DFT results

r2SCAN+rVV10 predicts that CsCuMnSe2 in Cmme has a formation energy relative to the convex hull of 24 meV/atom, an E_coh per atom of 3.69 eV per atom and a theoretical density of 5.10 g/cm3.